Calculated properties

Q: What does DFT (r2SCAN) give for the Rb-K-Ga compound RbKGa$_3$ (I4/mmm, No. 139)?
A: The electron density-of-states effective mass is 0.66 m₀, the conduction band effective density of states N$_c$ at 300 K is 1.3e+19 cm^-3, the ΔE to next CB is 0.22 eV, the hole eff. mass is 0.86 m₀, the valence band DOS mass is 2.0 m₀ and the effective density of states in the valence band at 300 K is 7e+19 cm^-3.

Q: What does r2SCAN+rVV10 give for NaSn2SbCl8 (P2/m)?
A: The electron density-of-states effective mass is 2.4 m₀, the conduction band effective density of states N$_c$ at 300 K is 9.2e+19 cm^-3, the ΔE to next CB is 0.00 eV, the hole eff. mass is 0.66 m₀, the valence band DOS mass is 0.68 m₀ and the effective density of states in the valence band at 300 K is 1.4e+19 cm^-3.

Q: What does r2SCAN+U give for B2 Co1 O6 Sr2 (C2/m, No. 12)?
A: The electron density-of-states effective mass is 19 m₀, the conduction band effective density of states N$_c$ at 300 K is 2e+21 cm^-3, the energy offset of the next same-spin conduction band is 0.88 eV, the hole eff. mass is 6.9 m₀, the valence band DOS mass is 8.2 m₀ and the effective density of states in the valence band at 300 K is 5.9e+20 cm^-3.

Q: What does r2SCAN+rVV10 give for hydrogen (P6$_3$/mmc, No. 194)?
A: The electron density-of-states effective mass is 0.84 m₀, the conduction band effective density of states N$_c$ at 300 K is 1.9e+19 cm^-3, the ΔE to next CB is 4.70 eV, the hole eff. mass is 5.0 m₀, the valence band DOS mass is 20 m₀ and the effective density of states in the valence band at 300 K is 2.3e+21 cm^-3.

Q: What does r2SCAN+U+rVV10 give for Mn$_4$(C$_2$O$_4$)(PO$_4$)$_2$·2H$_2$O (P2$_1$/c, No. 14)?
A: The electron density-of-states effective mass is 21 m₀, the conduction band effective density of states N$_c$ at 300 K is 2.5e+21 cm^-3, the energy offset of the next same-spin conduction band is 0.00 eV, the hole eff. mass is 3.0 m₀, the valence band DOS mass is 9.1 m₀ and the effective density of states in the valence band at 300 K is 6.9e+20 cm^-3.

Q: What does r2SCAN+rVV10 give for BaPb2Se3 (Immm)?
A: The electron density-of-states effective mass is 0.81 m₀, the conduction band effective density of states N$_c$ at 300 K is 1.8e+19 cm^-3, the ΔE to next CB is 0.06 eV, the hole eff. mass is 0.38 m₀, the valence band DOS mass is 0.75 m₀ and the effective density of states in the valence band at 300 K is 1.6e+19 cm^-3.

Q: What does DFT (r2SCAN) give for potassium plutonium fluoride (K$_3$PuF$_6$) (P2$_1$/c, No. 14)?
A: The electron density-of-states effective mass is 31 m₀, the conduction band effective density of states N$_c$ at 300 K is 4.3e+21 cm^-3, the energy offset of the next same-spin conduction band is 0.00 eV, the spin splitting between the conduction band edges is 0.62 eV, the valence band DOS mass is 27 m₀ and the effective density of states in the valence band at 300 K is 3.6e+21 cm^-3.

Task: estimate the DFT (r2SCAN) result for zirconium cobalt rhodium arsenide (Zr$_2$CoRhAs$_2$) (Pm, No. 6).
Answer: electron density-of-states effective mass 2.9 m₀, conduction band effective density of states N$_c$ at 300 K 1.3e+20 cm^-3, ΔE to next CB 0.17 eV, hole eff. mass 0.86 m₀, valence band DOS mass 1.3 m₀ and effective density of states in the valence band at 300 K 3.7e+19 cm^-3